Task: estimate the LAK on r2SCAN geometries result for an H atom (neighbours Ga at 1.71 Å (which has 3 O); nearest O at 2.25 and 2.35 Å) with the most spin in its sphere at interstitial H (charge 0; as H on metal; nearest metals Ga at 1.7 Å, Ga at 2.7 Å, In at 2.9 Å, Ga at 3.0 Å and Ga at 3.1 Å) in amorphous mixed oxide of indium, gallium and zinc in the atomic proportions 1:2:1 (remark: a learned potential made the glass; this form is never the stable one in HSE06).
Answer: isotropic ¹H hyperfine coupling 939 MHz, principal ¹H hyperfine value (smallest in size) 931 MHz, principal ¹H hyperfine value (middle in size) 936 MHz and principal ¹H hyperfine value (largest in size) 949 MHz

Task: estimate the r2SCAN+rVV10 result for EtCOOH adsorbed on Ru(0001), with a quarter layer of O in hcp hollows (2×2) (adsorbed as the whole molecule, 0.99 per square nanometre) (remark: not checked against measurements).
Answer: adsorption energy (negative if bound) -1.48 eV

Task: estimate the rev-vdW-DF2 result for the sublimation 2 WOCl4(s) → W2Cl8O2(g) (chain structure, space group I4, 1 formula unit per primitive cell) (remark: this method missed its lab check on differences between like compounds).
Answer: change in zero-point energy on sublimation -4.4 kJ/mol

Task: estimate the a collision-limit estimate on r2SCAN-D4//PBE0-D3(BJ) result for the gas-phase reaction [Hf(NCO)4]2 → 2 Hf(NCO)4 (remark: not checked against measurements).
Answer: log10 of an upper bound on the high-pressure rate constant in s⁻¹ (200 °C) 8.7, log10 of an upper bound on the high-pressure rate constant in s⁻¹ (300 °C) 10.4 and log10 of an upper bound on the high-pressure rate constant in s⁻¹ (400 °C) 11.6

Task: estimate the harmonic transition-state theory on optB88-vdW//rev-vdW-DF2 result for the reaction Sc(Me-amd)Cp2* → Sc(cyclo[CCHCHCHCH])(Me-amd)(Cp)* + H* on Al/Sc-terminated Al3Sc(111) (Me-amd: N,N'-dimethylacetamidinate) (remark: the same calculation in rev-vdW-DF2 missed its lab check on barriers; a lower path, on which other bonds change too, may exist).
Answer: log10 of the forward rate constant in s⁻¹ (200 °C) 4.4, log10 of the forward rate constant in s⁻¹ (300 °C) 6.0, log10 of the forward rate constant in s⁻¹ (400 °C) 7.2, log10 of the backward rate constant in s⁻¹ (300 °C, per site at unit coverages) -3.7 and log10 of the reaction probability per collision from the gas (300 °C) -2.3

Q: What does PBEsol give for the Ni vacancy on Ni-terminated δ-Ni2Si(100) (most stable termination, unreconstructed) (remark: the same calculation in r2SCAN missed its lab check on pure metals' adatoms)?
A: The migration barrier (along [010]) is 1.10 eV.

Task: estimate the r2SCAN+rVV10 result for HCl adsorbed on bare anatase TiO2(001) (coverage 0.78 per nm², reacted: split into Cl (on Ti) and H (on O), 1 Cl-H bond opened) (remark: not checked against measurements; the real surface's reconstruction is left out; other products may be lower).
Answer: reactive adsorption energy from the gas (negative if exothermic) -2.29 eV

Task: estimate the r²SCAN result for Al_Ru at the Σ5 (310)[001] STGB of CsCl-type RuAl (one antisite atom per 0.84 nm², at an Ru site 1.2 Å from the boundary plane) (remark: not checked against measurements).
Answer: segregation energy from a substitutional site in bulk RuAl (negative if bound) 0.50 eV

Task: estimate the transition-state theory on ωB97M-V//r2SCAN+rVV10 result for the reaction O-H* + GaMe3 → O-GaMe2* + CH4 (first ligand exchange) on β-phase Ga₂O₃(010) surface after hydroxylation, with areal densities of 5.8 nm⁻² for terminal OH and 5.8 nm⁻² for bridging OH (cell cross-section 1.37 nm² parallel to the surface) (remark: r2SCAN+rVV10 missed its lab check on barriers).
Answer: log10 of the rate of crossing the barrier in s⁻¹ (from the gas at 1 Torr, per free site, 100 °C) 1.5, log10 of the rate of crossing the barrier in s⁻¹ (from the gas at 1 Torr, per free site, 200 °C) 1.0, log10 of the rate of crossing the barrier in s⁻¹ (from the gas at 1 Torr, per free site, 300 °C) 0.8, log10 of the rate of crossing the barrier in s⁻¹ (from the gas at 1 Torr, per free site, 400 °C) 0.6, log10 of the rate constant of crossing the barrier in s⁻¹ (from the adsorbed state, 100 °C) 1.6 and log10 of the rate constant of crossing the barrier in s⁻¹ (from the adsorbed state, 200 °C) 4.0

Task: estimate the r2SCAN ΔSCF on r2SCAN+rVV10 geometries result for a C atom (in C6H6N; bonded to H and 2 C, and to W of the surface; C-C 1.43 to 1.46 Å, C-surface W 2.49 Å) of the adsorbed product of the step aniline → NHPh* + H* (aniline dissociates at a bond to H) on bare W(110) (coverage 0.88 per nm²) (remark: its lab check passed, but had no case like this; the product may have lower forms).
Answer: core-level C 1s binding energy (from the Fermi level, calibrated to one measured line) 284.50 eV

Q: What does ωB97M-V//PBE0-D3(BJ) give for the gas-phase reaction InMe3(PH3) → InMe3 + PH3 (remark: this method missed its lab check)?
A: The bond dissociation enthalpy at 298 K is 27.9 kJ/mol, the Gibbs energy of reaction at 298 K and 1 bar is -11 kJ/mol, the Gibbs energy of reaction at 500 K and 1 bar is -40 kJ/mol and the Gibbs energy of reaction at 700 K and 1 bar is -68 kJ/mol.

Q: What does ωB97X-D3(BJ) give for gaseous MoCp2Me2⁺ (doublet, cation of: bis(cyclopentadienyl)dimethylmolybdenum)?
A: The Hirshfeld charge on the Mo atom is 0.62 e, the Hirshfeld charge on each cyclopentadienyl ligand is 0.29 e, the Hirshfeld charge on each methyl ligand is -0.10 e, the Hirshfeld spin population on the Mo atom is 0.84, the lowest Hirshfeld spin population on one cyclopentadienyl ligand is 0.04 and the highest Hirshfeld spin population on one cyclopentadienyl ligand is 0.05.